First-principles data

HSE06 predicts that nitrogen vacancy (V_N) in the vicinity of the Si4O5N2/Si(001) interface (1.7 Å into the amorphous Si4O5N2 from interface 1, at a site bonded to 3 Si) (remark: one site in one model; the carrier is trapped on other atoms nearby; its rebonding leaves an atom further out short of a bond; this method missed its lab check; includes rebonding) has an energy level above the valence band of silicon for a vertical change of charge state from 0 to +1 of 0.07 eV, a reorganisation energy released in charge state +1 after vertical charge transition from 0 of 0.63 eV and a ΔQ = (Σ mi ΔR_i²)^½ between charge states +1 and 0 of 17.1 amu^½ Å.